| Crystal | Symmetry | System | Functional | Remark | Result |
|---|---|---|---|---|---|
| platinum | - | N_i diffusion, path: the lowest for long-range travel | PBEsol | - | migration energy 1.78 eV |
| tungsten | #229 | I trapped at a vacancy | r2SCAN+rVV10 on rescaled r2SCAN geometries | not checked against measurements; the small cell strains the interstitial, raising its energy | log10 of the vacancy concentration per host atom required to trap 50% of the I at 100 °C -180.2; log10 of the vacancy concentration per host atom required to trap 50% of the I at 400 °C -99.7; log10 of the vacancy concentration per host atom required to trap 50% of the I at 800 °C -62.4 |